Simulation summary

According to LAK on r2SCAN geometries, a Ga atom (neighbours O at 1.83, 1.84, 1.88 and 1.92 Å; nearest metal Ga at 3.10 Å; 4.45 Å from the defect) at an O vacancy holding one H (charge 0; as H on metal; the missing O was bonded to 2 Ga and 1 Zn; nearest metals Ga at 1.8 Å, Ga at 2.0 Å, Zn at 2.1 Å, Ga at 2.9 Å and Ga at 3.6 Å) in amorphous phase of In-Ga-Zn-O with 1:4:1 cation stoichiometry (remark: not checked against measurements; a learned potential made the glass; it may ionize in a larger cell; the isotropic part lacks core polarization; this form is never the stable one in HSE06) has an isotropic ⁶⁹Ga hyperfine coupling of 179 MHz, a principal ⁶⁹Ga hyperfine value (smallest in size) of 174 MHz, a principal ⁶⁹Ga hyperfine value (middle in size) of 174 MHz and a principal ⁶⁹Ga hyperfine value (largest in size) of 188 MHz.
According to r2SCAN+rVV10 with HSE06 band edges, Ni at an interstitial site in hexagonal cadmium selenide (remark: a lower state may be missing; a further charge may be stable; a charge may not be stable) has a highest stable charge of 2 e.
According to optB88-vdW//rev-vdW-DF2, the elementary step cyclo-CH(O)CHCHCHCH* → (Cp)* + O* over Mo(111) (remark: not checked against measurements) has a reaction energy (each species adsorbed separately) of -1.45 eV.
According to r2SCAN, Al-site Ti in 2H-aluminum nitride (charge state q = 0, spin S = 1/2) has an on-site force constant of Ti (softest direction) of 13.3 eV/Å², an on-site force constant of Ti (intermediate direction) of 14.0 eV/Å² and an on-site force constant of Ti (stiffest direction) of 26.8 eV/Å².
At the HSE06 on r2SCAN geometries level, an O atom (bonded to 3 Ga at 1.82 to 1.93 Å) in a-Ga₂O₃ (defect-free quenched configuration #4) (remark: such values missed their lab check; a learned potential made the glass) shows a quadrupole coupling C_Q of ¹⁷O of 4.10 MHz.
At the HSE06 on r2SCAN geometries level, an H atom (of a hydroxyl; nearest O at 0.976 and 1.97 Å; its O has Ga at 1.90 Å (which has 4 O), In at 2.21 Å (6 O)) at interstitial H (charge +1; as a hydroxyl; nearest metals Ga at 2.4 Å, Ga at 2.7 Å, In at 2.8 Å, Ga at 3.1 Å and Ga at 3.4 Å) in amorphous phase of In-Ga-Zn-O with 3:2:1 cation stoichiometry (remark: such values missed their lab check, which had only other elements; a learned potential made the glass) shows a quadrupole coupling C_Q of ²H of 0.263 MHz and a field-gradient asymmetry η of 0.10.
At the r2SCAN level, an O atom (neighbours In at 2.08 Å (which has 5 O), In at 2.08 Å (6 O), In at 2.11 Å (5 O); 2.6 Å from the defect) at interstitial H (charge -1; as H on metal; nearest metals In at 1.9 Å, In at 2.0 Å, Ga at 2.6 Å, Ga at 3.1 Å and In at 3.1 Å) in amorphous In-Ga-Zn oxide (In:Ga:Zn = 2:2:1) (remark: such values missed their lab check; a learned potential made the glass; usually not the lowest form at this charge) shows a quadrupole coupling C_Q of ¹⁷O of 4.40 MHz and a field-gradient asymmetry η of 0.60.
According to PBEsol, the band of the bend of OH bonded to Hf (one mode per cell) at the reacting site before the step (O)2HfCl2* + H2O → (O)2HfCl(OH)* + HCl (earlier: HfCl4 binds at O-H and loses Cl as HCl, then the grafted group loses Cl as HCl to another O-H) on hydroxylated monoclinic HfO₂(-111) with terminal and bridging OH densities of 2.3 and 2.3 nm⁻² respectively (supercell cross-section 1.3 nm²) (remark: not checked against measurements) has an infrared intensity (per cell, field normal to the surface) of 6.0 km/mol.
At the PBE0-D3(BJ)/SMD//B3LYP-D4 level, the oxidation of the Ge–Si bond in the SiGe cluster model GeF₃-SiH₃ by HO₂⁻ in water (microsolvated by 3 additional H2O, c(etchant) = 1 mol/L, oxidation in multiple steps) (remark: this method missed its lab check) shows a Gibbs energy of the reactant complex relative to the separated reactants (25 °C) of 25.3 kJ/mol, a Gibbs energy of the intermediate relative to the separated reactants (with the bond broken and nothing in its place, 25 °C) of -121.3 kJ/mol, a Gibbs energy of the second transition state relative to the separated reactants (Ge-O forms and O-O breaks, 25 °C) of -65.1 kJ/mol and a Gibbs energy of the product complex relative to the separated reactants (25 °C) of -490.1 kJ/mol.
At the scalar-relativistic Hartree-Fock level, the Os–Bi pair (neutral atoms, isolated) (lowest unrestricted SCF solution located) (remark: unlike r2SCAN's) shows a net number of unpaired spins (0.45 Å apart) of 3, a net number of unpaired spins (1 Å apart) of 3, a net number of unpaired spins (1.1 Å apart) of 3, a net number of unpaired spins (1.2 Å apart) of 3, a net number of unpaired spins (1.3 Å apart) of 3 and a net number of unpaired spins (2.2 Å apart) of 5.
According to r2SCAN+rVV10//rev-vdW-DF2, SiHF adsorbate on TaSi₂(10-12), Si-terminated (remark: the same calculation in rev-vdW-DF2 missed its lab check; the surface itself rearranges) has a formation energy (against HF(g), SiH4(g) and H2(g)) of -2.03 eV.
According to detailed balance with unit sticking on rev-vdW-DF2, HN(CH₃)₂ adsorbate on Mo₃Si(110), Si-terminated (remark: this method missed its lab check on binding energies) has a log10 of the desorption rate constant in s⁻¹ (200 °C) of 5.3, a log10 of the desorption rate constant in s⁻¹ (300 °C) of 7.4 and a log10 of the desorption rate constant in s⁻¹ (400 °C) of 8.8.
At the LDA on r2SCAN geometries level, the twin lamella three spacings thick on (111) in ZnSe [F-43m] (both faces together) shows a step in an electron's potential energy across the fault (going towards the cation face) of 0.001 eV.
According to scalar-relativistic MP2, the As–Hg pair (neutral atoms, isolated) (state: lowest found, energy reference: free atoms) (remark: not checked against measurements) has an interaction energy (1.1 Å apart) of 139.9 eV, an interaction energy (1.2 Å apart) of 88.56 eV, an interaction energy (1.3 Å apart) of 56.63 eV, an interaction energy (1.4 Å apart) of 36.46 eV, an interaction energy (1.5 Å apart) of 23.53 eV and an interaction energy (1.6 Å apart) of 15.18 eV.
At the HSE06 on r2SCAN geometries level, a Zn atom (bonded to 4 O; 3.82 Å from the defect) at interstitial H (charge +1; as a hydroxyl; nearest metals Ga at 2.4 Å, Ga at 2.4 Å, Ga at 2.9 Å, Ga at 3.1 Å and Ga at 3.7 Å) in amorphous gallium zinc oxide with an atomic Ga:Zn ratio of 1:1 (remark: such values missed their lab check; a learned potential made the glass) shows a quadrupole coupling C_Q of ⁶⁷Zn of -13.9 MHz.
According to r2SCAN ΔSCF on r2SCAN+rVV10 geometries, a surface Mg atom (bonded to 5 O, and to O of the adsorbate; 0.1 Å above the adsorbate-free surface's top heavy atom) beside intact adsorbed MeOH on bare MgO (100) substrate (adsorbate coverage of 0.71 per nm²) (remark: its calibration, in a metal, may not carry over) has a core-level Mg 2p3/2 binding energy (from the vacuum level of the adsorbate-free surface, calibrated to one measured line) of 53.73 eV.
At the harmonic transition-state theory on RPBE//rev-vdW-DF2 level, the elementary step Al(C₂H₅)Br* + * → AlBr* + C₂H₅* on Al-terminated Al₃Ta(110) (remark: the surface itself rearranges; the saddle has no imaginary mode on a rigid slab) shows a log10 of the backward rate constant in s⁻¹ (300 °C, per site at unit coverages) of 10.5.
According to transition-state theory on rev-vdW-DF2//r2SCAN+rVV10, iodoethane adsorbed on a-Al₂O₃ slab with 7.2 surface OH per nm² (simulation cell cross-section 1.11 nm²) (remark: not checked against measurements; one patch of a glass that a learned potential made; the slab has a lower form) has a Arrhenius activation energy of molecular desorption (250 °C) of 0.48 eV, a log10 of the rate constant of molecular desorption in s⁻¹ (150 °C) of 10.6, a log10 of the rate constant of molecular desorption in s⁻¹ (250 °C) of 11.8, a log10 of the rate constant of molecular desorption in s⁻¹ (350 °C) of 12.5 and a log10 of the rate constant of molecular desorption in s⁻¹ (450 °C) of 13.0.
According to B2GP-PLYP-D3(BJ)//ωB97X-D3(BJ), dissociative ionization of gas-phase ReO₂Cl₂ by electron impact to give ReOCl₂⁺ + O + 2e⁻ (remark: not checked against measurements; a ground state's spin is unsure) has a thermochemical threshold energy at 0 K of 14.96 eV.
According to PBEsol on HSE06 geometries, the P-vacancy pair (P_Ge–Va_Si) in zinc-blende SiGe (an ordered alloy, charge 0, spin 1/2, about Cs symmetry, nucleus: Ge with 4 Si at 2.40 to 2.41 Å, 3.99 Å from the atom with the most spin, mean of 2 alike) (remark: the isotropic part lacks core polarization) has an isotropic ⁷³Ge hyperfine coupling a of -9.28 MHz and an axial ⁷³Ge hyperfine coupling b (A∥ = a + 2b) of -1.92 MHz.
According to RPBE//rev-vdW-DF2, PF* on Ru(0001) (remark: the same calculation in rev-vdW-DF2 missed its lab check) has a formation energy (against HF(g), PH3(g) and H2(g)) of -2.05 eV.
According to LDA, zinc blende Al0.67Sc0.33N with Ca on 6.25% of the cation sites and compensating vacancies on 2.08% of the N sites (stress-free, one quasi-random Al29Sc16Ca3N47 cell) (remark: the same calculation in HSE06 missed its lab check) has a calculated band gap (counting any defect levels) of 1.39 eV.
According to rev-vdW-DF2, MoBr_ads + H_ads -> Mo_ads + HBr_ads on Mo₅Si₃(110) (Si-terminated) (remark: this method missed its lab check; the saddle is mainly another motion than the bond's breaking) has an activation barrier from the separately adsorbed reactants of 2.58 eV.
According to HSE06, interstitial H near the interface of SiO2 on the polar faces of 4H-SiC (1.6 Å into the amorphous SiO2 from interface 1, the Si face, (0001), of 4H-SiC against SiO2, bonded to 1 O at charge +1, bonded to 1 Si at charge -1, Fermi level at the VBM of 4H-SiC, against H2 molecules) (remark: one site in one model; the H stays a proton, with its electrons on the stack's own atoms; not checked against measurements) has a formation energy (charge 0) of 2.28 eV.
According to optB88-vdW//rev-vdW-DF2, Pt(CH2CHCH2)2 adsorbed on Si-terminated PtSi(011) (axes b < a < c) (remark: the same calculation in rev-vdW-DF2 missed its lab check) has an adsorption energy (negative if bound) of -3.94 eV and a formation energy (against Pt(s), CH4(g) and H2(g)) of 3.63 eV.
According to HSE06, interstitial Cl in ScAl7N8 [Cm] (an ordered alloy) (remark: a lower state may be missing; this method missed its lab check) has a lowest stable charge of -1 e.
At the CCSD(T)//ωB97X-D3(BJ) level, the gas-phase dissociative ionization e⁻ + EtCOMe → CH3C(O)CH2 + CH3⁺ + 2 e⁻ (parent molecule: 2-butanone) shows a thermochemical threshold energy at 0 K of 13.39 eV.
At the PBEsol ΔSCF on r2SCAN+rVV10 geometries level, a surface O atom (bonded to Ga, and to Mo of the adsorbate; level with the adsorbate-free surface's top heavy atom) beside the adsorbed product of the step O-H* + MoO2Cl2 → O-MoO2Cl* + HCl on amorphous InGaZnO₄ surface with OH at an areal density of 6.9 nm⁻² (adsorbate coverage of 0.86 per nm²) (remark: its lab check passed, but had no case like this; one small patch, and a learned potential made the glass; the surface is metastable, as it has a lower form; the product may have lower forms) shows a core-level O 1s binding energy (from the vacuum level of the adsorbate-free surface, calibrated to one measured line) of 536.27 eV and a core-level O 1s binding-energy shift (relative to the substrate's own line) of 1.62 eV.
According to rev-vdW-DF2, 3-atom Rh cluster on α-SiO₂(101) (cristobalite) with a surface F density of 4.9 nm⁻² (lowest-energy geometry found, no chemical reaction with the support) (remark: the same calculation in r2SCAN+rVV10 missed its lab check; an atom lies within the surface; rests on an intact structure that is metastable against reacting with the surface; the flat form isn't level) has a binding energy per atom against isolated adatoms (positive if bound) of 1.53 eV and an energy to detach one atom as an isolated adatom of 2.80 eV.
At the ωB97X-D3(BJ) level, the reactant complex (RC) for TiI₄ + (CH₃)₂NNH₂ → Ti(CH₃N(CH₃)NH)I3 + HI (protolysis, gas phase) (S = 0) shows an entropy at 298 K and 1 bar relative to the separated reactants of -177.8 J/(mol K) and a total Hirshfeld charge on the first reactant's atoms of -0.41 e.
At the LAK on r2SCAN geometries level, a Zn atom (bonded to 4 O at 1.95 to 2.06 Å) in amorphous indium zinc oxide with an atomic In:Zn ratio of 1:5 (defect-free quenched configuration #2) (remark: such values missed their lab check; a learned potential made the glass) shows a quadrupole coupling C_Q of ⁶⁷Zn of 9.2 MHz.
At the r2SCAN+rVV10 level, the monoclinic P21/c phase of HfO₂ with 12.5% substitutional W on the cation sublattice, compensated by vacancies on 6.25% of the same sublattice (zero stress, one Hf₂₆W₄O₆₄ special quasirandom structure (SQS)) shows a mean static permittivity (at fixed strain) of 18.2, a lowest principal static permittivity (at fixed strain) of 15.8, a middle principal static permittivity (at fixed strain) of 18.7 and a highest principal static permittivity (at fixed strain) of 20.1.